Calculated properties

PBEsol on HSE06 geometries predicts that N on O's site next to Ti on In's site in bixbyite In2O3 (Ia-3) (charge +3, spin 1/2, on the In site with 6 O at a mean 2.19 Å, about C1 symmetry, nucleus: In with 5 O at 2.12 to 2.17 Å and 1 N at 2.52 Å, 2.52 Å from the atom with the most spin) (remark: the isotropic part lacks core polarization) has an indium-115 isotropic HFC constant of 2.12 MHz and a b(¹¹⁵In) (A∥ = a + 2b) of 7.51 MHz.
HSE predicts that In on the P site (In(P)) in ZB InP (charge +2, spin 1, about C3v symmetry, nucleus: In with 3 P at 2.52 to 2.55 Å and 1 In at 2.85 Å, 2.85 Å from the atom with the most spin, mean of 3 alike) (remark: the ground state is unsure; the isotropic part lacks core polarization) has an indium-115 isotropic HFC constant of 59.6 MHz and a b(¹¹⁵In) (A∥ = a + 2b) of 45.3 MHz.